DFT results

crystal; case; method; remark; distance from Ca to its nearest atom [Å]
extra Ca atom in FSG dielectric (SiOF) (7% F); defect charge 0, energetically preferred site of each cell, arithmetic mean over cells; r²SCAN; "this method missed its lab check; the glass is a bond-switching model"; 2.13
additional calcium atom in the amorphous Si₄O₅N₂ matrix; defect charge +1, energetically preferred site of each cell, arithmetic mean over cells; r²SCAN; "this method missed its lab check; a learned potential made the glass"; 2.21